crystal & space group & theory & result \\
\hline
monoclinic Ru$_2$Rh$_3$Pt$_4$ intermetallic & C2/m & DFT-r2SCAN & average Bader volume of Ru 13.0 Å³; average Bader volume of Rh 13.5 Å³; average Bader volume of Pt 15.7 Å³ \\
tetragonal silver magnesium gallium sulfide (Ag$_2$MgGaS$_4$) & I$\bar{4}$ & DFT-r2SCAN & average Bader volume of Ag 21.6 Å³; average Bader volume of Mg 6.4 Å³; average Bader volume of Ga 12.5 Å³; average Bader volume of S 28.9 Å³ \\
tetragonal NbCuGeSi & P4/nmm & DFT-r2SCAN & average Bader volume of Nb 14.3 Å³; average Bader volume of Cu 11.9 Å³; average Bader volume of Ge 16.4 Å³; average Bader volume of Si 15.7 Å³ \\
monoclinic Ti(PO$_4$)F & C2/c & DFT-r2SCAN & average Bader volume of Ti 6.7 Å³; average Bader volume of P 2.7 Å³; average Bader volume of O 15.2 Å³; average Bader volume of F 13.6 Å³ \\
orthorhombic palladium platinum silicide (PdPt$_3$Si$_2$) & Pmc2$_1$ & DFT-r2SCAN & average Bader volume of Pd 15.2 Å³; average Bader volume of Pt 18.4 Å³; average Bader volume of Si 8.5 Å³ \\
CsUH2Br8 & P-1 & r²SCAN+rVV10 & average Bader volume of Cs 39.0 Å³; average Bader volume of U 18.5 Å³; average Bader volume of H 5.3 Å³; average Bader volume of Br 37.9 Å³ \\
tetragonal strontium silver oxide (Sr$_5$Ag$_2$O$_8$) & I4/mmm & DFT-r2SCAN & average Bader volume of Ag 15.1 Å³; average Bader volume of Sr 16.1 Å³; average Bader volume of O 14.3 Å³ \\
triclinic C$_{18}$H$_{14}$I$_2$N$_2$O$_2$ & P$\bar{1}$ & r²SCAN+rVV10 & average Bader volume of C 10.6 Å³; average Bader volume of H 5.6 Å³; average Bader volume of O 16.9 Å³; average Bader volume of N 15.5 Å³; average Bader volume of I 44.1 Å³ \\
monoclinic C$_9$H$_{15}$F$_6$N$_3$O$_3$PRe & P2$_1$ & r²SCAN+rVV10 & average Bader volume of F 14.4 Å³ \\
Sc4MoRu5 & P4/mmm & DFT-r2SCAN & average Bader volume of Sc 9.9 Å³; average Bader volume of Mo 14.0 Å³; average Bader volume of Ru 21.2 Å³ \\
monoclinic indium neptunium fluoride (In$_3$NpF$_7$) & Cm & r²SCAN+U & average Bader volume of In 31.4 Å³; average Bader volume of Np 17.4 Å³; average Bader volume of F 17.0 Å³ \\
rhombohedral radium rhodium oxide (RaRh$_4$O$_8$) & R$\bar{3}$m & DFT-r2SCAN & average Bader volume of Ra 31.2 Å³; average Bader volume of Rh 11.9 Å³; average Bader volume of O 13.2 Å³ \\